## transition state for O diffusion into Al-terminated Al₃Ti(110), O coverage 1.4 atoms/nm², between the most stable surface site and the most stable subsurface site up to 2.15 Å deep
rev-vdW-DF2 results
O vibrational frequency (lower of two transverse modes, frozen lattice): 412 cm⁻¹
O vibrational frequency (higher of two transverse modes, frozen lattice): 556 cm⁻¹